[HSE06-D3(BJ)//r²SCAN+rVV10 with a ωB97M-V cluster correction] α-cristobalite SiO₂ cut along the (101) plane and hydroxylated to 4.9 Q³ Si–OH groups per nm², etch step (*O)3SiF + HCl(g) + H2O(g) → (*O)2SiClF + *OH + H2O(g) (HCl breaking the Si-O back bond, with H2O as the proton's relay), in-plane cell area of 1.63 nm² (remark: r2SCAN+rVV10 missed its lab check on barriers; a lower adsorbed state, with the proton already passed, may exist): activation barrier relative to the adsorbed reactants = 1.54 eV
[RPBE//r²SCAN+rVV10] otherwise H-passivated Si(001)-2×1 surface with non-rebonded SB steps, reaction GaCl3(g) → GaCl2* + Cl* (dissociative adsorption) at two neighbouring atoms of a step's edge (bare Si and bare Si), surface supercell of 4.73 nm² (remark: r2SCAN+rVV10 missed its lab check on barriers; a barrierless path may exist; a higher saddle may lie on the way; a spin crossing wasn't calculated; the saddle covers only a later part of the step): barrier height with respect to the start of the path = -0.04 eV, saddle-point energy relative to the separated reactants = -1.42 eV, reverse barrier height Eb,rev = 0.40 eV, energetic span δE, max(Ej − Ei) with state j after state i = 0.00 eV